Calculated properties

We ran optB88-vdW on Y2S (P63mc, hexagonal) (cell parameters taken from Sc2S) and found that its N(E) within ~0.2 eV of E_F is 0.600 states/eV per atom. We ran r2SCAN+SOC on TaW2 (Cmcm, orthorhombic) and found that its N(E) within ~0.2 eV of E_F is 0.412 states/eV per atom.